Simulation summary

At the PET-OMat-S (machine-learned potential) level, tetragonal MgAg2SnSe4 (No. 121) (remark: without LO-TO splitting) shows a top zone-centre optical mode of 263 cm-1.
According to PET-OMat-S (machine-learned potential), tetragonal Ti4Fe5Ga (No. 123) has an elastic stiffness coefficient c44 of 79.37 GPa, a polycrystalline Poisson's ratio ν (Hill average) of 0.270, a longitudinal wave velocity of the polycrystalline aggregate of 6.545 km/s, an aggregate shear-wave velocity VS of 3.674 km/s and a θD^el of 521.8 K.
According to PBEsol, Co7PtNi2 (P3m1) has a net magnetic moment μ of 1.31 μB/atom.
At the r2SCAN level, tetragonal CoPtCuAl5 (No. 99) shows a mean atomic volume of 13.8 Å³/atom.
According to MACE-MPA-0 (machine-learned potential), tetragonal Ti4FeAu3 (No. 123) has a formation enthalpy of -0.36 eV per atom.
At the r2SCAN+rVV10 level, LaRhH6 (R-3m) shows a calculated band gap Eg of 2.24 eV.
According to DD-RSH-CAM, trigonal MgZrN2 (No. 156) has a calculated band gap Eg of 3.65 eV.
At the r2SCAN+D3(BJ) level, α-KrF2 (No. 139) shows a CBM effective mass of 1.12 m_e.
According to r2SCAN, tetragonal SmRuGe (No. 129) (remark: doubtful: it includes the strain energy of another functional's geometry) has a formation enthalpy of -0.67 eV per atom.
According to HSE06, tetragonal Mo2NbGe2 (No. 127) (remark: doubtful: it includes the strain energy of another functional's geometry) has a formation enthalpy of -0.09 eV per atom.
At the SevenNet-0 (machine-learned potential) level, rhombohedral In2Ga5As5Sb2 (No. 160) shows a G_Hill of 19.60 GPa, a VRH Young's modulus of 51.62 GPa, an elastic stiffness coefficient c11 of 76.08 GPa, an elastic stiffness coefficient c12 of 35.15 GPa, an elastic stiffness coefficient c13 of 30.77 GPa and an elastic stiffness coefficient c33 of 76.93 GPa.
At the r2SCAN level, tetragonal MoCo3Si5 (No. 119) shows an elastic stiffness coefficient c33 of 297.1 GPa, an elastic stiffness coefficient c44 of 97.71 GPa, a polycrystalline Poisson's ratio ν (Hill average) of 0.305, a longitudinal wave velocity of the polycrystalline aggregate of 7.456 km/s, an aggregate shear-wave velocity VS of 3.952 km/s and a θD^el of 557.8 K.
According to LDA, ZrMnGe (I4/mmm) (+2.25% uniaxial strain along [001]) has a mean atomic volume of 15.4 Å³/atom.
At the PBEsol level, monoclinic Sc4PSeS2 (No. 10) shows a D(E) averaged from about 0.2 eV below to about 0.2 eV above EF of 0.422 states/eV per atom.
At the PET-OMat-S (machine-learned potential) level, triclinic Cu2ZnSiS2Se2 (No. 1) shows a mean atomic volume of 20.0 Å³/atom.
According to PBEsol, orthorhombic BaSrSn4O6 (No. 38) has a CBM effective mass of 0.17 m_e.
At the PBEsol level, orthorhombic Ce4Pt3AuIn2 (No. 38) shows a mean atomic volume of 22.6 Å³/atom.
According to HSE06, monoclinic CsAlS2 (No. 15) (-2.25% strain along [010], no Poisson relaxation) has an average nearest-neighbor distance of 2.600 Å, a shortest Cs–neighbor distance in the first coordination shell of 3.648 Å and a maximum first-shell Cs–neighbour separation r_max of 3.750 Å.
At the HSE06 level, monoclinic Mo7Ni (No. 10) (remark: doubtful: it includes the strain energy of another functional's geometry) shows a formation enthalpy of 0.13 eV per atom.
At the r2SCAN level, orthorhombic Zr3Ni4Ge4 (No. 71) shows a maximum first-shell Ni–neighbour separation r_max of 2.839 Å.
According to r2SCAN, orthorhombic YRu2BP (No. 63) has a θD^el of 432.1 K.
According to SevenNet-l3i5 (machine-learned potential), orthorhombic Lu2Sc6SbAs7 (No. 44) (remark: without LO-TO splitting) has a top zone-centre optical mode of 243 cm-1.
At the HSE06 level, tetragonal AgPtAu6 (No. 139) (biaxially strained by +2.25% in the (110) plane) shows a calculated band gap Eg of 0.00 eV.
According to DD-RSH-CAM, trigonal BaVSbO6 (No. 149) has a calculated band gap Eg of 4.43 eV.